First-principles data

1. wurtzite GaN in P63mc, Mn on Ga's site next to Sc on Ga's site, charge -1, spin 5/2, about Cs symmetry, nucleus: Sc with 4 N at 2.02 to 2.07 Å, part of the defect, 3.2 Å from the atom with the most spin: PBEsol on HSE06 geometries (remark: transition-metal guests' couplings missed their lab check) isotropic ⁴⁵Sc hyperfine coupling constant A_iso 0.43 MHz, axial ⁴⁵Sc HFC parameter b (A_∥ = A_iso + 2b) 0.52 MHz
2. wurtzite aluminium nitride in P63mc, pair made of a nitrogen interstitial and a scandium-on-aluminum substitution (N_i–Sc_Al), charge +2, spin 1/2, about Cs symmetry, nucleus: Sc with 6 N at 2.00 to 2.34 Å, part of the defect, 2.33 Å from the atom with the most spin: PBEsol on HSE06 geometries (remark: transition-metal guests' couplings missed their lab check) isotropic ⁴⁵Sc hyperfine coupling constant A_iso -11.2 MHz, axial ⁴⁵Sc HFC parameter b (A_∥ = A_iso + 2b) 1.33 MHz